DFT results

Calculations on GaB3Sb4 [P-43m] with WC yield a bulk modulus of 87 GPa.
When TaNaO3 (P4/mbm) is measured, a = 5.508, c = 3.882 Å (tetragonal perovskite, powder, sol-gel, 50 nm crystallites, X-ray diffraction). With DFT (LDA), we obtain for tetragonal perovskite TaNaO3 a lattice constant a of 5.427 Å and a lattice constant c of 3.936 Å.
Calculations on monoclinic BiBaO3 [No. 12] with MS2 yield a density of states within about 0.4 eV of the Fermi level of 0.064 states/eV per atom.
With DFT-PBEsol, we obtain for triclinic Ga3InAl2As2N4 [No. 1] (remark: doubtful) a static permittivity of 14.5.